Simulation summary

## YAu3 (Pmmn)
OFR2 results
DOS near E$_{F}$ (about ±0.2 eV): 0.313 states/eV per atom

## Cu3Ge (P63/mmc), (10-11) surface, 12.2 Å film
HSE12s results
remark: doubtful: it includes the strain energy of another functional's geometry
surface energy: 1.23 J/m²

## NaCl-type NpAs, (001) surface, 14.3 Å film
PBEsol results
vacuum work function: 3.76 eV

## hexagonal Y$_{10}$In$_{3}$Te$_{3}$ (P-62m, hexagonal), point defect Br$_{Te}$, 1 in 6
r2SCAN results
DOS near E$_{F}$ (about ±0.4 eV): 0.709 states/eV per atom